CrNiP2 (space group Pmc21)
functional: r2SCAN
nearest neighbours (Ni–P): 2.26 Å
nearest neighbours (Cr–P): 2.27 Å